DFT results

* hexafluoroacetylacetone (enol) adsorbed on dried amorphous SiO2, with strained, exposed Si and 1.4 free OH per nm², molecularly adsorbed at 0.69 per nm²: r2SCAN+rVV10 (remark: one small patch, and a learned potential made the glass; the surface is metastable, as it has a lower form; at best metastable, as a reacted form is lower in r2SCAN+rVV10) shortest H···O hydrogen-bond distance (surface O-H donor) 1.99 Å, largest-magnitude change in C-F bond length on adsorption (signed) 0.017 Å, largest-magnitude change in O-H bond length on adsorption (signed) -0.012 Å